Simulation summary

Compound  Case  Functional  Remark  Result
amorphous In-Ga-Zn-O (In:Ga:Zn = 2:3:1)  hydroxyl's O at interstitial H (charge +1)  HSE06 ΔSCF on r2SCAN geometries  a learned potential made the glass; without the cell's charged background, about 0.2 eV higher per unit of positive charge; some sites aren't minima in HSE06; some sites include a lasting rearrangement of the glass  core-level O 1s binding-energy shift (relative to its element's mean in the defect-free film, mean over 34 sites) 1.39 eV; core-level O 1s binding-energy shift (relative to its element's mean in the defect-free film, lowest of 34 sites) 0.89 eV; core-level O 1s binding-energy shift (relative to its element's mean in the defect-free film, highest of 34 sites) 2.18 eV; core-level O 1s binding-energy shift (relative to its element's mean in the defect-free film, mean over the 4 sites where it's bonded to 2 Ga) 1.66 eV; core-level O 1s binding-energy shift (relative to its element's mean in the defect-free film, mean over the 3 sites where it's bonded to 2 In and 1 Zn) 1.24 eV; core-level O 1s binding-energy shift (relative to its element's mean in the defect-free film, mean over the 6 sites where it's bonded to 3 In) 1.34 eV
TiN(001)/a-HfO$_2$/TiN(001) stack  O atom (bonded to 3 Hf at 1.97 to 2.28 Å; 2.5 Å from the defect's centre; 4.2 Å into the amorphous HfO2 from the electrode's outer plane) at an O vacancy (2.2 Å into the amorphous HfO2 from the electrode's outer plane) in a stack  PBEsol ΔSCF on r2SCAN geometries  atoms' shifts narrowly missed their lab check; one small model of the interface; the stack has a lower, rebuilt form; includes a wider rearrangement of the stack; atoms move off their sites  core-level O 1s binding-energy shift (relative to the same atom without the defect) 0.00 eV; initial-state part of the O 1s shift (relative to the same atom without the defect) 0.02 eV; final-state (screening) part of the O 1s shift (relative to the same atom without the defect) -0.02 eV
dimer-reconstructed Si$_{0.5}$Ge$_{0.5}$(100) bearing OH on Si and H on Ge in all dimers, in an alternating left-right pattern along the row  O atom (bonded to 2 Si of the surface) of reacted N2O (split into N2 (with no bond to the surface) and O (on Si)), coverage 0.82 per nm²  PBEsol ΔSCF on r2SCAN+rVV10 geometries  not checked against measurements; one random arrangement of the alloy; other products may be lower  core-level O 1s binding-energy shift (relative to O bonded to N in gaseous N2O) -6.15 eV
amorphous InGaZnO$_4$ capped with amorphous SiO$_2$  O atom (bonded to 1 H at 1.00 Å, 1 Ga at 1.86 Å and 2 Zn at 2.13 to 2.28 Å; bonded to the added H; 6.8 Å into the amorphous InGaZnO4 from the interface) at W on Ga's site with added H (charge +4; 6.8 Å into the amorphous InGaZnO4 from the interface) in a stack  HSE06 ΔSCF  atoms' shifts narrowly missed their lab check; one small model of the interface; includes a wider rearrangement of the stack; an unsure alignment  core-level O 1s binding-energy shift (relative to the mean line inside the amorphous InGaZnO4 without the defect) 2.76 eV